{"formula": "orthorhombic magnesium germanium nitride", "sg": "Pna2_1", "xc": "AMSET without the carriers' screening of phonons (r2SCAN's bands fitted to HSE06's, with spin-orbit coupling)", "share of polar phonons in the pure crystal's scattering of holes at 900 K [%]": 88, "ratio of the best axis's peak power factor with holes at 900 K by AMSET to the worst axis's at that doping": 1.6, "peak power factor with holes at 900 K by AMSET along the best axis [μW/(cm K²)]": 5.3, "conductivity with 10¹⁹ holes per cm³ at 900 K by AMSET [S/cm]": 3, "mobility with 10¹⁹ holes per cm³ at 900 K by AMSET [cm²/(V s)]": 2}
{"formula": "nitratine (NaNO3)", "sg": "R-3c", "xc": "r2SCAN+rVV10", "shear modulus [GPa]": 17, "Young's modulus [GPa]": 44, "expt.": "shear modulus 12 GPa (nitratine, single crystal, 298 K, isotropic average)"}
{"formula": "Ga4GeSb2Se", "sg": "I-4", "xc": "HSE06 hybrid DFT", "computed least direct gap [eV]": 0.89}
{"formula": "Ta2Ni3Si", "sg": "P6_3/mmc", "xc": "r2SCAN, for the best-conducting or the mean polarisation", "remark": "above a zero of ε1 at 1.88 eV that is too damped to count", "energy of the lowest plasmon for the best-conducting or the mean polarisation [eV]": 21.59}
{"formula": "Ba2VO4", "sg": "I4/mmm", "xc": "r2SCAN meta-GGA", "density [g/cm³]": 6.11, "energy above competing phases [meV/atom]": 29, "cohesive energy [eV/atom]": 5.82}
{"formula": "Mg2SnSiN4", "sg": "I-42m", "xc": "HSE06 hybrid DFT", "computed least direct gap [eV]": 3.22}
{"formula": "MgCdGe2P4", "sg": "I-4", "xc": "PBEsol, with HSE06's band energies", "weighted hole mobility, the mobility times the density-of-states mass to the power 3/2 [cm²/(V s)]": 91, "hole mobility in the basal plane, where the crystal is tetragonal, trigonal or hexagonal [cm²/(V s)]": 230}
{"formula": "TaRu7", "sg": "P-6m2", "xc": "r2SCAN meta-GGA", "shear modulus [GPa]": 165, "Young's modulus [GPa]": 422}